Simulation summary

crystal	theory	remark	dissociation energy at 0 K [eV]
the gas-phase dissociation WF3Cl2⁻ → WF3Cl + Cl⁻	ωB97M-V//ωB97X-D3(BJ)	not checked against measurements; a ground state's spin is unsure	2.81
gas-phase dissociation Sn(CH2tBu)Cl3⁺ → Sn(CH2tBu)Cl2⁺ + Cl	ωB97M-V//ωB97X-D3(BJ)	not checked against measurements; the ion is at best metastable	1.45
the gas-phase dissociation Ir(CO)(PF3)⁻ → Ir(PF3)⁻ + CO	ωB97M-V//ωB97X-D3(BJ)	not checked against measurements; unsure, as CCSD(T) disagrees; includes a large, rough spin-orbit shift; a ground state's spin is unsure	2.89
dissociation of ZrO⁻ into Zr and O⁻ in the gas phase	ωB97M-V//ωB97X-D3(BJ)	not checked against measurements; an atom's spin-orbit lowering may be too small	7.25
gas-phase dissociation Ga(EtCp)Me⁺ → Ga(EtCp)⁺ + CH3	ωB97M-V//ωB97X-D3(BJ)	not checked against measurements	2.91
gas-phase dissociation SiMe2(tBu)⁻ → SiMe2⁻ + tBu	ωB97M-V//ωB97X-D3(BJ)	not checked against measurements	2.88
gas-phase dissociation TiMeCl3⁺ → TiMeCl2⁺ + Cl	ωB97M-V//ωB97X-D3(BJ)	not checked against measurements	2.47
loss of SiH₃ from gas-phase Ge(SiH₃)₄⁺ to form Ge(SiH₃)₃⁺	ωB97M-V//ωB97X-D3(BJ)	not checked against measurements	1.39